Calculated properties

When V6O13 (space group C2/m) is calculated with r²SCAN, the rigidity modulus μ of the isotropic aggregate is 74.4 GPa, the isotropic Young's modulus is 197 GPa, the Poisson coefficient ν in the isotropic approximation is 0.322, the elastic modulus C11 is 323 GPa, the elastic modulus C12 is 160 GPa and the elastic modulus C13 is 103 GPa.
When KSbSe₂ (space group P1̄, no. 2) is calculated with MS2 (remark: it relaxed far from the starting structure), the E_form is -0.74 eV atom⁻¹.
When barium zinc fluoride (BaZnF₄) (space group Cmc2₁, no. 36) is calculated with revPBE+D3 (remark: of the electrons alone, at long wavelengths), the RI is 1.57 and the birefringence δ is 0.0404. As measured, it has a refractive index of 1.5144 (at 589 nm, middle principal value).
We ran r2SCAN+D3 on vysotskite (palladium monosulfide) (space group P4₂/m, no. 84) and found that its E_form is -0.47 eV atom⁻¹. In the lab, it shows a formation enthalpy of -18 kcal/mol (298 K).